Simulation summary

compound	space group	system	method	remark	E_surf [J/m^2]
Ta₃B₂(100) surface	P4/mbm	-	DFT-PBEsol	-	3.72
Pd₅Se₈(311) surface	F4̄3m	-	r2SCAN+rVV10	-	0.64
CoO2H	R-3m	(0001) surface, no spin	DFT-r2SCAN	-	0.68
Ta₂Mo(110) surface	I4/mmm	-	r2SCAN+rVV10	-	3.04
Ag2In2SeS3	C2	(101) surface	r2SCAN+rVV10	-	0.57
Ag₄TeSe(102) surface	P2₁	-	DFT-r2SCAN	-	0.30
hexagonal Sc₃In(101̄0) surface	-	-	DFT-r2SCAN	-	1.27
In₂₃Se₂₈(001) surface	Cm	-	r2SCAN+rVV10	-	0.33
LiIn₅O₈(100) surface	F4̄3m	-	r2SCAN+rVV10	-	1.03
Ce₃Rh₄(43̄1̄1) surface	R3̄	-	DFT-r2SCAN	-	1.18
K₂SO₃(0001) surface	P3̄m1	-	DFT-r2SCAN	may be polar	0.64
Ta₃Ga₂N(111) surface	P4₁32	-	DFT-PBEsol	-	2.13
TcBe16Sn15As32	P-4	(101) surface	DFT-r2SCAN	-	0.85
alpha-Cs2MoO4	Pnma	(111) surface	r2SCAN+rVV10	-	0.34
Ag₂ZnGeTeS₃(001) surface	Cm	-	DFT-r2SCAN	-	0.40
La₂Mo₂O₉(011) surface	P1	-	r2SCAN+rVV10	-	0.79